DFT results

At the r2SCAN+rVV10 with HSE06 band edges level, PbF2(110) on a Sc2S3(001) substrate shows a barrier height for holes going from PbF2 to Sc2S3 of -1.97 eV and a barrier height for electrons going from Sc2S3 to PbF2 of 1.52 eV.

At the r2SCAN+rVV10 with HSE06 band edges level, hexagonal ZnS(10-10) [4H polytype] on an Y3TaO7(110) substrate shows a barrier height for holes going from ZnS to Y3TaO7 of 1.39 eV and a barrier height for electrons going from Y3TaO7 to ZnS of -0.237 eV.